DFT results

Crystal; Symmetry; Case; Theory; Remark; WF [eV]
FeCoPBr; Pmm2; sheet, 1 layer; rev-vdW-DF2; doubtful; 3.63
InRh₂Ta₂; I4/mmm; (001) surface, 8.4 Å thick layer; TM; -; 4.59
RuMo₂Nb₃; -; (010)-cut slab, thickness ≈ 14 Å, indexed as {110} in the underlying cubic cell; HSE; -; 4.28
Pd2Ni2AgIn5; P3m1; (11-20) surface, 6.6 Å film; r2SCAN+rVV10; -; 4.51
Ru₅TaTi₄; P4/mmm; (110) surface, 4.3 Å thick layer; r2SCAN+SOC; -; 4.41
CaMgAu4In2; R-3m; (11-20) surface, 7.1 Å film; r²SCAN; -; 4.02
Y3Sb2S; P-3m1; (10-10) surface, 3.6 Å film; GGA-PBEsol; -; 4.39
Co₃TaTi₂; Imma; (001) surface, 17.6 Å thick layer; GGA-PBEsol; -; 4.42